With DFT-r2SCAN, we obtain for Pb2MgSi2O7 [P-42_1m, no. 113] a single-crystal elastic constant C13 of 51.52 GPa, a single-crystal elastic constant C33 of 131.0 GPa, a single-crystal elastic constant C44 of 37.16 GPa, a ν (Hill average) of 0.295, a longitudinal sound speed in the polycrystalline material of 4.743 km/s and a transverse sound velocity v_t of the polycrystalline aggregate of 2.558 km/s. Calculations on La4SnPTe2 [P2/m, no. 10] with DFT-r2SCAN yield an electronic density of states near the Fermi level (within about 0.2 eV) of 0.345 states/eV per atom, a modulus of rigidity (Hill average) of 33.05 GPa, a VRH Young's modulus of 83.20 GPa, a ν (Hill average) of 0.259, a longitudinal sound speed in the polycrystalline material of 4.115 km/s and a transverse sound velocity v_t of the polycrystalline aggregate of 2.347 km/s. Calculations on Cd2Sn2ZnSe5 [R3m] (at 4.5 GPa) with vdW-DF2 yield a cell volume per atom of 25.0 Å³/atom. Calculations on MoCo2Ti [P4/mmm, no. 123] (at 10 GPa) with DFT-PBEsol yield a cell volume per atom of 12.0 Å³/atom. With DFT-HSE06, we obtain for ordered In0.5Ga0.5P0.25As0.75 [Cc, no. 9] (P1 atomic arrangement with 58% mixed pairs) a cell volume per atom of 24.9 Å³/atom. When unstrained MgSiO3 (clinoenstatite) is measured, the refractive index is 1.66 (at 589 nm, single listed index). Calculations on high-pressure clinoenstatite (magnesium metasilicate) (+1% (100) biaxial strain) with DFT-HSE06 yield an E_onset (α = 10 μm⁻¹) of 7.991 eV, a power reflection coefficient at 589 nm of 5.536 %, a n(589 nm) of 1.615, a 589 nm extinction coefficient of 0.000, a n(193 nm) of 1.768 and a 193 nm extinction coefficient of 0.000. With r2SCAN+SOC, we obtain for NbMoWPt2Si6 [P1, no. 1] (remark: doubtful: the average over energy may be far from the value at the Fermi level itself, and can even change the other way) an electronic density of states near the Fermi level (within about 0.4 eV) of 0.433 states/eV per atom. With DFT-r2SCAN, we obtain for Ga4SiC4 [P6_3mc, no. 186] (-0.75% (0001) biaxial strain) (remark: doubtful: two programs disagree under PBEsol) a strain energy of 1.977 meV per atom. With DFT-PBEsol, we obtain for CdHfN2 [P3m1] (on the lattice of ZnHfN2) a calculated E_g of 1.89 eV. Calculations on ordered Zr0.2Ti0.8O2 [P-3m1, no. 164] with r2SCAN+D3(BJ) yield a cell volume per atom of 12.1 Å³/atom. With B3PW91, we obtain for BiSb3P4Se4 [P1, no. 1] (at the lattice parameters of BiSb3P4S4) a calculated minimum direct band gap of 1.607 eV. With WC, we obtain for ordered Cd0.5Hg0.25Zn0.25S [P1, no. 1] a hole conductivity effective mass (directional harmonic mean) of 0.309 mₑ and an energy difference ΔE with respect to the Pm arrangement having 62% dissimilar-atom pairs of -2.553 meV per atom. With DFT-r2SCAN, we obtain for CoAgInBi [Pmn2_1, no. 31] (uniaxially strained by -2.25% along [100], zero transverse strain) an electronic density of states near the Fermi level (within about 0.2 eV) of 0.538 states/eV per atom, a strain energy of 3.850 meV per atom and a tension-positive uniaxial stress of -2.650 GPa. Calculations on MgHg5SeTe5 [P3m1] with DFT (LDA) yield a ΔH_f of -0.25 eV atom⁻¹. With DFT-HSE06, we obtain for KClF6 [R-3m] a ΔH_f of -1.07 eV atom⁻¹. Calculations on Y4O3 [I4/mmm] with DFT-HSE06 (remark: doubtful: it includes the strain energy of another functional's geometry) yield a ΔH_f of -2.47 eV atom⁻¹. With DFT-r2SCAN, we obtain for Al4GaNP4 [Imm2, no. 44] (-1% strain applied along the [001] axis) a longest Ga–X distance (X = first-shell neighbor) of 2.353 Å and a strain averaged over the two transverse directions of 0.332 %. With GAM, we obtain for Pt2NiSn [P4/mmm, no. 123] a cell volume per atom of 15.6 Å³/atom. With DFT-r2SCAN, we obtain for V5Pd [C2/m, no. 12] (ε_biax = -2.25% in the (001) plane, all other strains zero) an electronic density of states near the Fermi level (within about 0.2 eV) of 0.794 states/eV per atom, a strain energy of 20.49 meV per atom and an average of the two in-plane principal stresses (tension taken as positive) of -11.51 GPa. With vdW-DF-C09, we obtain for Na2SiMoN4 [I-4, no. 82] an effective mass of electrons of 1.40 mₑ. With DFT-r2SCAN, we obtain for FeSc2Si2 [Immm] a crystal density of 4.219 g/cm3, a mean nearest-neighbour distance of 2.498 Å, a lattice parameter a of 3.864 Å, a b-axis lattice constant of 4.957 Å, a length of lattice vector c of 8.299 Å and a mean distance d_avg of the 15 nearest atoms from the Sc site of 3.031 Å. Calculations on Sr2PdLiAs2 [P-6m2, no. 187] (+1% strain applied along the [010] axis) with DFT-r2SCAN yield an electronic density of states near the Fermi level (within about 0.2 eV) of 0.476 states/eV per atom, a strain energy of 0.762 meV per atom and a tension-positive uniaxial stress of 1.075 GPa. With BLYP, we obtain for Zr3W2 [I4/mmm, no. 139] (+0.8% strain applied along the [001] axis) a calculated E_g of 0.00 eV. With optB86b-vdW+U, we obtain for C16H24Cl4CuN2 [C2, no. 5] a largest atomic spin magnetic moment of 0.552 Bohr magnetons.